Simulation summary

[r2SCAN on r2SCAN+rVV10 geometries] free-standing HfO₂ slab (parent phase: tetragonal P42/nmc, orientation: (101), cation layers: 2), bare slab, lateral cell dimensions optimized, areas based on the original cut, indices in the 3.6 × 3.6 × 5.2 Å basis (remark: not checked against measurements; the film left that phase as it relaxed, and what it became depends on the search): slab energy in excess of the bulk crystal divided by the total area of both surfaces = 0.880 J m⁻², energy above the bulk monoclinic (P21/c) polymorph = 761.3 meV per cation, vacuum-level difference ΔE_vac between the two sides (absolute value) = 0.00 eV